First-principles data

α-cristobalite SiO2(101) with 4.9 single silanols per nm², Y atom (in C10H10Y; bonded to 10 C, and to 2 O of the surface) of the adsorbed product of the step O-H* + YCp3 → O-Y(C5H5)2* + CpH, coverage 0.61 per nm² / r2SCAN ΔSCF on r2SCAN+rVV10 geometries (remark: not checked against measurements; the product may have lower forms; less sure for a transition metal in a compound) / core-level Y 3d5/2 binding-energy shift (relative to Y bonded to 15 C in gaseous YCp3) -0.31 eV / initial-state part of the Y 3d5/2 shift (relative to Y bonded to 15 C in gaseous YCp3) -0.05 eV / final-state (screening) part of the Y 3d5/2 shift (relative to Y bonded to 15 C in gaseous YCp3) -0.26 eV